Computed values

DFT-r2SCAN predicts that the (001) surface of TaPd2 (Immm) has a surface energy σ of 2.15 J m-2.

DFT-r2SCAN gives the (201) surface of Tl2Cd3ZnO4(BO3)2 (Pbam) a surface energy σ of 0.60 J m-2.

r2SCAN+rVV10 gives the (010) surface of Cs3SbS4 (Pnma) a surface energy σ of 0.26 J m-2.

DFT-r2SCAN gives the (001) surface of AcAl2 (Imma) a surface energy σ of 0.97 J m-2.

r2SCAN+rVV10 predicts that a (116)-oriented MgCdSiS₄ surface (I4̄, #82) has a surface energy σ of 0.74 J m-2.

DFT-r2SCAN predicts that a (101̄4)-oriented chromium dinitride surface (P6₃/mmc, #194) (spin-paired calculation) has a surface energy σ of 2.81 J m-2.

DFT-r2SCAN gives a (103)-oriented Zn₂Ti₃Ta₂O₁₃ surface (P1̄, #2) a surface energy σ of 1.11 J m-2.

DFT-r2SCAN predicts that the (01-13) surface of SrCa2PSI (P3m1) has a surface energy σ of 0.46 J m-2.

DFT-r2SCAN predicts that a (001)-oriented Ba₁₆TiOsW₆O₄₀ surface (P1, #1) has a surface energy σ of 0.49 J m-2.

DFT-r2SCAN gives a (112)-oriented RbK₂SeF surface (Pna2₁, #33) a surface energy σ of 0.26 J m-2.

r2SCAN+rVV10 predicts that the (10-14) surface of Sc2Ta2W3Re2 (P-3m1) has a surface energy σ of 3.18 J m-2.

DFT-PBEsol predicts that a (170)-oriented TiVB₃ surface (Cmcm, #63) has a surface energy σ of 3.72 J m-2.

DFT-r2SCAN gives a (311)-oriented Ni₂₀Sn₂GeB₆ surface (Fm3̄m, #225) (spin-paired calculation) a surface energy σ of 2.31 J m-2.

r2SCAN+U+rVV10 predicts that a (110)-oriented chromium oxide trifluoride surface (P4₁, #76) has a surface energy σ of 0.39 J m-2.

DFT-r2SCAN predicts that a (0001)-oriented Ta₂Pd₂C surface (P3̄m1, #164) has a surface energy σ of 1.45 J m-2.

DFT-r2SCAN predicts that a (210)-oriented RbNaTlGaF₆ surface (F4̄3m, #216) has a surface energy σ of 0.52 J m-2.

r2SCAN+rVV10 predicts that the (021) surface of CaY3MgInSe8 (Pmn21) has a surface energy σ of 0.68 J m-2.

DFT-r2SCAN gives the (010) surface of La2Ni2Cu (Cmcm) (no spin) a surface energy σ of 0.59 J m-2.

DFT-r2SCAN predicts that a (212̄)-oriented HfZrPd₂Au₄ surface (P2/c, #13) has a surface energy σ of 1.38 J m-2.

DFT-r2SCAN predicts that the (111) surface of Ti16Ru15Te (Fm-3m) has a surface energy σ of 2.32 J m-2.

r2SCAN+rVV10 predicts that the (111) surface of In3SbS2 (Pmn21) has a surface energy σ of 0.45 J m-2.

DFT-r2SCAN predicts that a (302)-oriented ZrVIr surface (Amm2, #38) has a surface energy σ of 2.61 J m-2.

DFT-r2SCAN predicts that a (112̄3)-oriented YZrOs₄ surface (P6₃mc, #186) has a surface energy σ of 2.60 J m-2.

r2SCAN+rVV10 predicts that a (110)-oriented gallium antimonide surface has a surface energy σ of 0.69 J m-2.